1. Cu4(NH3)(CN2)2 (space group P6_3mc, No. 186): r²SCAN 3d orbital population per Cu atom (occupied states) 9.7, copper 3d band centre (filled states only, valence band top at zero) -2.08 eV, 2p orbital population per C atom (occupied states) 2.0, carbon 2p band centre (filled states only, valence band top at zero) -6.10 eV, 2p orbital population per N atom (occupied states) 4.1, nitrogen 2p band centre (filled states only, valence band top at zero) -6.04 eV
2. LiIn(CN2)2 (space group Pbcn, No. 60): r²SCAN electronic band gap at the r2SCAN level without SOC 3.46 eV
3. SrGaPaO5 (space group C2/c): r²SCAN shifted to the HSE06 gap + SOC static refractive index n(0) 1.83, electronic contribution to the dielectric constant 3.36, refractive index n (λ = 589 nm) 1.86, static electronic birefringence 0.027, 589 nm birefringence 0.028, Abbe no. 45
4. KNi2In9 (space group P6/mmm, No. 191): r²SCAN V_zz at the K nucleus -0.15 ×10²¹ V/m², EFG asymmetry (K) 0.00, modulus of the potassium nuclear quadrupole coupling e²Qq/h 0.219 MHz, highest K NQR frequency 0.109 MHz, V_zz at the Ni nucleus -1.12 ×10²¹ V/m², EFG asymmetry (Ni) 0.00
5. Sr3GeO (space group Imma, No. 74): r²SCAN+rVV10 mean Bader atomic volume of strontium 20.2 Å3, mean Bader atomic volume of germanium 50.2 Å3, mean Bader atomic volume of oxygen 16.2 Å3
6. Na3Ca2MoO6 (space group C2/m, No. 12): r²SCAN+U minimum Mo–O interatomic distance 1.93 Å, minimum Ca–O interatomic distance 2.31 Å, minimum Na–O interatomic distance 2.36 Å
7. LaNi2Au3 (space group P6/mmm, No. 191): r²SCAN DOS at E_F with SOC 0.29 per eV per atom
8. Mn3FeAs4 (space group P2/m, No. 10): r²SCAN DOS(E_F) 0.42 per eV per atom